RhF$_6$ on Zn/Rh(111) at an Zn precoverage of 15.9 atoms/nm², cell cross-section 1.01 nm^2 by optB88-vdW//rev-vdW-DF2 (remark: the same calculation in rev-vdW-DF2 missed its lab check on clean surfaces; it may split as it lands) => adsorbate binding energy (negative = attractive) -5.51 eV